Calculated properties

the prereaction complex for gas-phase formation of MoCl<sub>3</sub>F<sub>2</sub> and HCl from MoCl<sub>4</sub>F and HF by protonolysis (doublet) was studied in PBE0-D3(BJ)//ωB97X-D3(BJ) (remark: not checked against measurements), where its H<sub>rel</sub> (298 K, separated reactants as zero) equals -15.6 kJ mol⁻¹.
the gas-phase PtF<sub>6</sub>···In(CH<sub>3</sub>)<sub>3</sub> adduct formed prior to ligand exchange to Pt(CH<sub>3</sub>)F<sub>5</sub> and In(CH<sub>3</sub>)<sub>2</sub>F (triplet) was studied in PBE0-D3(BJ)//ωB97X-D3(BJ) (remark: not checked against measurements; strong spin-orbit coupling is left out), where its H<sub>rel</sub> (298 K, separated reactants as zero) equals -360.9 kJ mol⁻¹.